{"formula": "CuCoB₂O₅", "sg": "No. 14", "xc": "r2SCAN+U", "atomic volume [Å3/atom]": 9.9}